Q: What does DFT (r2SCAN) give for Sr2MgPd3Sn4 [P-4m2]?
A: The electric field gradient Vzz at Sr is 2.83 ×10²¹ V/m², the EFG asymmetry parameter η at the Sr site is 0.14, the modulus of the strontium nuclear quadrupole coupling e²Qq/h is 20.9 MHz, the highest Sr NQR frequency is 3.47 MHz, the electric field gradient Vzz at Mg is -0.30 ×10²¹ V/m² and the EFG asymmetry parameter η at the Mg site is 0.00.

Q: What does DFT (r2SCAN) give for Ba2AuGa3Sn4 [P-4m2]?
A: The electric field gradient Vzz at Ba is -2.18 ×10²¹ V/m², the EFG asymmetry parameter η at the Ba site is 0.82, the modulus of the barium nuclear quadrupole coupling e²Qq/h is 12.5 MHz and the highest Ba NQR frequency is 6.89 MHz.

Q: What does DFT (r2SCAN) give for NiPt3B2 [C2/m]?
A: The electric field gradient Vzz at Ni is -3.29 ×10²¹ V/m², the EFG asymmetry parameter η at the Ni site is 0.05, the modulus of the nickel nuclear quadrupole coupling e²Qq/h is 12.9 MHz and the highest Ni NQR frequency is 6.45 MHz.

Q: What does DFT (r2SCAN) give for Ac2SnS5 [Pbam]?
A: The electric field gradient Vzz at Ac is 12.7 ×10²¹ V/m², the EFG asymmetry parameter η at the Ac site is 0.00, the electric field gradient Vzz at Sn is 4.99 ×10²¹ V/m² and the EFG asymmetry parameter η at the Sn site is 0.80.

Q: What does r2SCAN+rVV10 give for BaSnI4 [C2/m]?
A: The electric field gradient Vzz at Ba is 4.10 ×10²¹ V/m², the EFG asymmetry parameter η at the Ba site is 0.92, the modulus of the barium nuclear quadrupole coupling e²Qq/h is 23.4 MHz, the highest Ba NQR frequency is 13.3 MHz, the electric field gradient Vzz at Sn is -2.16 ×10²¹ V/m² and the EFG asymmetry parameter η at the Sn site is 0.85.

Q: What does DFT (r2SCAN) give for Ba2Ag6In [P-3m1]?
A: The electric field gradient Vzz at In is 5.27 ×10²¹ V/m², the EFG asymmetry parameter η at the In site is 0.00, the modulus of the indium nuclear quadrupole coupling e²Qq/h is 98.3 MHz and the highest In NQR frequency is 16.4 MHz.

Q: What does DFT (r2SCAN) give for Y3Ru2Zn3 [Cmcm]?
A: The electric field gradient Vzz at Ru is 5.01 ×10²¹ V/m², the EFG asymmetry parameter η at the Ru site is 0.65, the modulus of the ruthenium nuclear quadrupole coupling e²Qq/h is 55.7 MHz and the highest Ru NQR frequency is 15.6 MHz.

Task: estimate the DFT (r2SCAN) result for Ba2CrN3 [Cmce].
Answer: electric field gradient Vzz at Cr -2.49 ×10²¹ V/m², EFG asymmetry parameter η at the Cr site 0.79, modulus of the chromium nuclear quadrupole coupling e²Qq/h 9.02 MHz and highest Cr NQR frequency 4.95 MHz

Q: What does r2SCAN+rVV10 give for EuInI3 [Cmcm]?
A: The electric field gradient Vzz at Eu is 2.22 ×10²¹ V/m², the EFG asymmetry parameter η at the Eu site is 0.01, the modulus of the europium nuclear quadrupole coupling e²Qq/h is 48.5 MHz, the highest Eu NQR frequency is 14.6 MHz, the electric field gradient Vzz at In is 3.06 ×10²¹ V/m² and the EFG asymmetry parameter η at the In site is 0.25.

Q: What does DFT (r2SCAN) give for NbFe4Ag [F-43m]?
A: The electric field gradient Vzz at Nb is 0.00 ×10²¹ V/m², the electric field gradient Vzz at Fe is -7.91 ×10²¹ V/m², the EFG asymmetry parameter η at the Fe site is 0.00 and the electric field gradient Vzz at Ag is 0.00 ×10²¹ V/m².

Task: estimate the DFT (r2SCAN) result for ErRh3Si2 [Imma].
Answer: electric field gradient Vzz at Si -3.68 ×10²¹ V/m² and EFG asymmetry parameter η at the Si site 0.65

Q: What does DFT (r2SCAN) give for Ni8RhSe8 [Fm-3m]?
A: The electric field gradient Vzz at Ni is -4.54 ×10²¹ V/m², the EFG asymmetry parameter η at the Ni site is 0.00, the modulus of the nickel nuclear quadrupole coupling e²Qq/h is 17.8 MHz, the highest Ni NQR frequency is 8.89 MHz and the electric field gradient Vzz at Rh is 0.00 ×10²¹ V/m².